With LDA, we obtain for NiAgCuAl (F-43m) a D(E) averaged from about 0.2 eV below to about 0.2 eV above E$_{F}$ of 0.397 states/eV per atom and an average Fermi velocity of 8.564 10⁵ m/s.